| compound | symmetry | functional | atomic volume [Å^3/atom] |
|---|---|---|---|
| TiCo4Be3 | P4/mmm | r²SCAN | 9.6 |